Simulation summary

[DFT-HSE06] Zr-Pd-Au compound ZrPd14Au in #123, neutral vacant Pd site (site 2 of 5), 32-atom supercell, elemental reference states (remark: doubtful: it includes the strain energy of another functional's geometry): defect formation energy = 1.08 eV
[SOGGA] GeO2 in C2/m, (001) surface, 19.6 Å film (remark: doubtful: it includes the strain energy of another functional's geometry): surface energy = 0.63 J/m2
[PET-OMat-S (machine-learned potential)] HfZr2TiSi8 in Amm2, W substituting for Zr, 1 in 8: substitution energy = 2.21 eV
[DFT-r2SCAN] V-Fe-Ga compound V2FeGa in #40, (110) surface, film thickness 3.7 Å: density of states within about 0.2 eV of the Fermi level = 0.841 states/eV per atom